Computed values

Formula, Method, Threshold energy for hole-initiated impact ionization [eV]
cubic (3C) C drift region of thickness 16 µm and dopant density 4 × 10^15 cm^-3, Golden-rule ionisation rates on PBE orbitals with energies corrected to HSE06, 7.74